Q: What does HSE06 ΔSCF on r2SCAN geometries give for an In atom (with a share of the trapped electrons; neighbours O at 2.11, 2.14, 2.16 and 2.19 Å; nearest metal In at 2.85 Å; 4.11 Å from the defect) at interstitial H (charge -1; as a hydroxyl; nearest metals Ga at 2.2 Å, In at 2.6 Å, In at 2.6 Å, Zn at 2.9 Å and In at 3.4 Å) in InGaZnO4 (amorphous, quench rate = 270 K/ps) (remark: not checked against measurements; a learned potential made the glass; it may ionize in a larger cell; metals trap two of the electrons, and in HSE06 such forms are almost never as stable as charge +1; without the cell's charged background, about 0.2 eV higher per unit of positive charge)?
A: The In 3d binding energy relative to the average for indium in the defect-free film is -0.34 eV.